Computed values

When CF3COOH adsorbed on amorphous HfO2 with 6.7×10¹⁴ OH/cm² (1.19 nm² cell) is calculated with rev-vdW-DF2//r²SCAN+rVV10 (remark: not checked against measurements; one patch of a glass that a learned potential made), the molecular adsorption energy (negative if bound) is -1.00 eV.
When the reaction TiCl4 → TiCl3* + Cl* at a full inhibitor layer of acetylacetone (enol) (bound by Hacac → C5H7O2* + ½ H2; 2.5 per nm²) on Ru (0001), bare (1.57 nm² cell) is calculated with optB88-vdW//r²SCAN+rVV10 (remark: not checked against measurements; from a constrained structure, not a true saddle; other bonds change too; the inhibitors move aside, over an unknown barrier; the top may be a constrained point on the way into the layer), the apparent activation energy relative to the separated reactants is -0.54 eV and the inhibitor-induced shift in transition-state energy (inhibited minus uninhibited surface, each at its best site) is 2.14 eV.